TaNiGa [F-43m], temperature: 300 | Boltzmann equation in PET-MAD, on a structure that the potential relaxed and DFT didn't | proportion of lattice thermal conductivity due to interband phonon tunnelling at 300 K (Boltzmann transport, machine-learned interatomic potential) 0.37 % | MLIP-BTE ratio of four-phonon to total scattering for heat-conducting modes at T = 300 K 3.0 % | phonon mean-free-path at a normalised accumulated thermal conductivity of 0.5 at 300 K (Peierls–Boltzmann equation, ML interatomic potential) 100.5 nm | lattice thermal conductivity along the a axis at 300 K from the Boltzmann transport equation with a machine learning interatomic potential 20.43 W/(m K) | lattice thermal conductivity along the b axis at 300 K from the Boltzmann transport equation with a machine-learning potential 20.43 W/(m K) | c-axis κ_lat at 300 K from Boltzmann transport with a machine-learned force field 20.43 W/(m K)
RbTaTeO6 [P4_122], temperature: 300 | Boltzmann equation in PET-MAD, on a structure that the potential relaxed and DFT didn't | proportion of lattice thermal conductivity due to interband phonon tunnelling at 300 K (Boltzmann transport, machine-learned interatomic potential) 31.91 % | MLIP-BTE ratio of four-phonon to total scattering for heat-conducting modes at T = 300 K 7.4 % | phonon mean-free-path at a normalised accumulated thermal conductivity of 0.5 at 300 K (Peierls–Boltzmann equation, ML interatomic potential) 3.9 nm | lattice thermal conductivity along the a axis at 300 K from the Boltzmann transport equation with a machine learning interatomic potential 1.73 W/(m K) | lattice thermal conductivity along the b axis at 300 K from the Boltzmann transport equation with a machine-learning potential 1.73 W/(m K) | c-axis κ_lat at 300 K from Boltzmann transport with a machine-learned force field 1.83 W/(m K)
CuVS3 [Pnma], temperature: 300 | Boltzmann equation in PET-MAD, on a structure that the potential relaxed and DFT didn't | proportion of lattice thermal conductivity due to interband phonon tunnelling at 300 K (Boltzmann transport, machine-learned interatomic potential) 5.93 % | MLIP-BTE ratio of four-phonon to total scattering for heat-conducting modes at T = 300 K 10.0 % | phonon mean-free-path at a normalised accumulated thermal conductivity of 0.5 at 300 K (Peierls–Boltzmann equation, ML interatomic potential) 21.5 nm | lattice thermal conductivity along the a axis at 300 K from the Boltzmann transport equation with a machine learning interatomic potential 1.76 W/(m K) | lattice thermal conductivity along the b axis at 300 K from the Boltzmann transport equation with a machine-learning potential 4.66 W/(m K) | c-axis κ_lat at 300 K from Boltzmann transport with a machine-learned force field 1.59 W/(m K)
MgPdBr6 [P-31c], temperature: 300 | Boltzmann equation in PET-MAD, on a structure that the potential relaxed and DFT didn't | proportion of lattice thermal conductivity due to interband phonon tunnelling at 300 K (Boltzmann transport, machine-learned interatomic potential) 5.11 % | MLIP-BTE ratio of four-phonon to total scattering for heat-conducting modes at T = 300 K 7.0 % | phonon mean-free-path at a normalised accumulated thermal conductivity of 0.5 at 300 K (Peierls–Boltzmann equation, ML interatomic potential) 18.5 nm | lattice thermal conductivity along the a axis at 300 K from the Boltzmann transport equation with a machine learning interatomic potential 2.03 W/(m K) | lattice thermal conductivity along the b axis at 300 K from the Boltzmann transport equation with a machine-learning potential 2.03 W/(m K) | c-axis κ_lat at 300 K from Boltzmann transport with a machine-learned force field 0.35 W/(m K)